Computed values

A H interstitial defect next to W replacing Hf (H(i)–W(Hf)) in monoclinic HfO2 (net spin moment: 2 μB for charge +1, 1 μB for charge 0, metastable defect configuration for charge +1) was studied in HSE06 hybrid DFT (remark: a lower electronic state was found; such energies were too low in their lab check), where its E_abs for electron photoemission to the conduction band from q = 0 (vertical) equals 5.20 eV.
Co replacing In (Co(In)) in bixbyite In2O3 (Ia-3) (indium site having 6 oxygen neighbours, mean distance 2.18 Å, excess of spin-up over spin-down worth 3 μB at charge +1 and 4 μB at charge 0, charge +1 relaxed to a metastable form) was studied in HISS (remark: the host also self-traps holes; such values missed their lab check), where its E_abs for hole photoemission to the valence band from q = +1 (vertical) equals 1.78 eV.
Hg replacing Mg (Hg(Mg)) in rock-salt MgO (μ_tot(q = -1) = 1 μB, μ_tot(q = -2) = 0 μB) was studied in HISS (remark: such values missed their lab check), where its E_abs for electron photoemission to the conduction band from q = -2 (vertical) equals 2.41 eV and its vertical PL energy, valence band hole captured by the defect at q = -2 equals 5.40 eV.
Within HISS, vanadium replacing La in A-La2O3 (μ_tot(q = 0) = 2 μB, μ_tot(q = -1) = 3 μB) (remark: such values missed their lab check) is found to have an E_abs for electron photoemission to the conduction band from q = -1 (vertical) of 3.64 eV.
Cu replacing Si (Cu(Si)) in zinc-blende Si0.5Ge0.5 (alloy with ordered site occupancy, spin-only moment 1 μ_B at charge state -2, 0 μ_B at charge state -3) was studied in DD-r2SCAN (remark: such values missed their lab check), where its E_abs for electron photoemission to the conduction band from q = -3 (vertical) equals 0.17 eV and its vertical PL energy, valence band hole captured by the defect at q = -3 equals 0.93 eV.
Within HISS, a B interstitial defect (B(i)) in alpha-quartz SiO2 (net spin moment: 0 μB for charge -1, 1 μB for charge -2, metastable defect configuration for charge -2) (remark: such values missed their lab check) is found to have an E_abs for electron photoemission to the conduction band from q = -2 (vertical) of 1.95 eV and a vertical PL energy, valence band hole captured by the defect at q = -2 of 7.02 eV.
Si on B's site in BN (F-43m) (net spin 1 μB at charge 0 and 0 μB at charge -1) was studied in HISS (remark: one charge is never the lowest (negative U); such values missed their lab check), where its E_abs for electron photoemission to the conduction band from q = -1 (vertical) equals 3.92 eV and its vertical PL energy, valence band hole captured by the defect at q = -1 equals 2.74 eV.
Within r2SCAN meta-GGA, N replacing O (N(O)) in m-ZrO2 (oxygen site having 3 zirconium neighbours, mean distance 2.09 Å, excess of spin-up over spin-down worth 1 μB at charge +2 and 0 μB at charge +1, charge +1 relaxed to a metastable form) (remark: it has rearranged away from the named sites; one charge is never the lowest (negative U); the host also self-traps holes; such energies were too low in their lab check) is found to have an E_abs for hole photoemission to the valence band from q = +2 (vertical) of 2.60 eV.
Within HISS, an Au interstitial defect (Au(i)) in zinc-blende GaAs (net spin moment: 1 μB for charge 0, 0 μB for charge -1, metastable defect configuration for charge -1) (remark: one charge is never the lowest (negative U); such values missed their lab check) is found to have an E_abs for electron photoemission to the conduction band from q = -1 (vertical) of 0.78 eV, a vertical PL energy, valence band hole captured by the defect at q = -1 of 0.94 eV and an E_abs for hole photoemission to the valence band from q = 0 (vertical) of 1.72 eV.
Within HISS, Ge replacing Hf (Ge(Hf)) in ordered Hf0.5Zr0.5O2 (Pc) (μ_tot(q = +1) = 1 μB, μ_tot(q = 0) = 0 μB) (remark: the host also self-traps holes; such values missed their lab check) is found to have an E_abs for hole photoemission to the valence band from q = +1 (vertical) of 2.79 eV.
Within r2SCAN meta-GGA, C replacing Al (C(Al)) in wurtzite AlN (P63mc) (net spin moment: 1 μB for charge -2, 0 μB for charge -3, metastable defect configuration for charge -3) (remark: it has rearranged away from the named sites; one charge is never the lowest (negative U); such energies were too low in their lab check) is found to have an E_abs for electron photoemission to the conduction band from q = -3 (vertical) of 1.49 eV and a vertical PL energy, valence band hole captured by the defect at q = -3 of 3.41 eV.